monoclinic hafnium oxide (#14) / rev-vdW-DF2 (remark: not checked against measurements) / harmonic free energy of formation at 200 °C (from solid Hf and O2 gas at 1 bar): -3.338 eV/atom / harmonic free energy of formation at 300 °C (from solid Hf and O2 gas at 1 bar): -3.274 eV/atom / harmonic free energy of formation at 400 °C (from solid Hf and O2 gas at 1 bar): -3.210 eV/atom